Computed values

compound, symmetry, system, method, remark, result
Y2O2Te, I4/mmm, -, DFT (r2SCAN), -, VRH shear modulus G 42.27 GPa; Young's modulus (Voigt–Reuss–Hill average) 109.0 GPa; stiffness matrix element C11 198.4 GPa; stiffness matrix element C12 45.00 GPa; stiffness matrix element C13 41.18 GPa
rhombohedral Sc2Co3Ga, "R-3m, no. 166", at 5 GPa, HSE03, -, lowest zone-center optical phonon frequency (negative if imaginary) 102.3 cm^-1
triclinic MgZnCdSe2Te, "P1, no. 1", -, DFT (r2SCAN), -, conduction-band effective mass 0.15 m0
monoclinic Ba2AuIn3, "Cm, no. 8", -1.5% biaxial strain in the (001) plane, hybrid DFT (HSE06), -, "electronic density of states near the Fermi level (within about 0.2 eV) 0.562 states/eV per atom; E_strained − E_unstrained 3.510 meV atom⁻¹; average in-plane normal stress (+ tensile, − compressive) -1.170 GPa"
monoclinic LiYBr4, "C2/m, no. 12", -, rVV10, -, lowest zone-center optical phonon frequency (negative if imaginary) 51.96 cm^-1
K2AlH5, P4/mmm, -, DFT (PBEsol), -, E_f -0.27 eV/atom
tetragonal ordered Sc0.5In0.5N, "I4_1/amd, no. 141", -, DFT (r2SCAN), without LO-TO splitting, highest-frequency Γ mode without LO–TO splitting 522 cm^-1
MoAu2Cu, P4/mmm, -, mBEEF, -, E_f 0.07 eV/atom
tetragonal SrLi, "P4/mmm, no. 123", -, WC, -, electronic density of states near the Fermi level (within about 0.4 eV) 0.950 states/eV per atom
KS, Immm, -, B1WC, -, calculated energy band gap 2.76 eV
MgIn2SnN4, I-42m, -, r2SCAN+D3(BJ)-ATM, -, volume per atom 14.7 Å3/atom
trigonal ordered Sc0.25Al0.75N, "P3m1, no. 156", -2% biaxial strain in the (0001) plane, DFT (r2SCAN), -, cell parameter a 3.131 angstrom; c lattice constant 10.43 angstrom; mass density 3.413 g/cc; mean distance to the closest neighbouring atom 1.906 angstrom; shortest N–X distance (X in the first shell) 1.880 angstrom; maximum first-shell N–neighbour separation r_max 2.157 angstrom
tetragonal Zn6S3Se2Te, "P-4m2, no. 115", -, DFT (r2SCAN), -, "lowest zone-center optical phonon frequency (negative if imaginary) 46.16 cm^-1; κl,avg (300 K) 13.00 W/m·K; lattice thermal conductivity perpendicular to the c axis at 300 K 14.44 W/m·K; κph ∥ c at 300 K 10.11 W/m·K; mean phonon thermal conductivity κph at 300 K, excluding phonon-isotope scattering 13.54 W/m·K"
Hg2SbPO4I2, Pm, -, DFT-LDA, doubtful: the cell and its end members may not have kept one structure, ΔH_mix relative to HgSbO2I (P21/m) and HgPO2I (P21/m) 17.36 meV atom⁻¹
hexagonal Nb2BP, "P6_3/mmc, no. 194", -, PET-OMAD-S (machine-learned potential), -, stiffness matrix element C44 183.3 GPa; Poisson's ratio (Voigt–Reuss–Hill average) 0.232; longitudinal acoustic velocity (polycrystalline average) 7.362 km/s; S-wave velocity of the polycrystalline material 4.347 km/s; elastic Debye temperature θD 597.0 K
tetragonal Gd5In, "P4/mmm, no. 123", -, DFT (PBEsol), -, electronic density of states near the Fermi level (within about 0.2 eV) 1.652 states/eV per atom; spin polarisation in the vicinity of the Fermi level -35.69 %; VRH shear modulus G 22.45 GPa; Young's modulus (Voigt–Reuss–Hill average) 56.76 GPa; stiffness matrix element C11 68.15 GPa; stiffness matrix element C12 13.80 GPa
orthorhombic Al2AsBi, "C222, no. 21", -, DFT (PBEsol), -, conduction-band effective mass 0.04 m0
monoclinic Hg3Ga3SbAs2Te3, "Cm, no. 8", -, MACE-MPA-0 (machine-learned potential), -, bulk modulus 41 GPa
tetragonal Ag2Cu2InSn, "I4mm, no. 107", on the lattice of Pd2Cu2InSn, vdW-DF2, -, electronic density of states near the Fermi level (within about 0.2 eV) 0.381 states/eV per atom
CuPd, P3m1, on the lattice of RhPd, HSEsol+SOC, -, electronic density of states near the Fermi level (within about 0.2 eV) 0.409 states/eV per atom; mean Fermi speed 7.521 10⁵ m/s
monoclinic Na2CaSnSTe3, "Cm, no. 8", -, DFT (r2SCAN), -, cell parameter a 9.177 angstrom; cell parameter along the b axis 9.556 angstrom; c lattice constant 8.020 angstrom; mass density 3.447 g/cc; mean distance to the closest neighbouring atom 2.665 angstrom; conventional unit-cell parameter β 121.9 degrees
cubic NaLaRuH6, "F-43m, no. 216", -, TM, -, reciprocal of the direction-averaged inverse hole effective mass 3.103 m0
hexagonal Mg2HfZn6, "P6/mmm, no. 191", -, HISS, -, volume per atom 16.9 Å3/atom
MgSnF6, Fm-3m, -, HSE06+BSE, -, EB of the lowest-lying direct exciton 2.636 eV; first bright exciton energy EX 5.668 eV; 589 nm refractive index with excitonic contributions included 1.430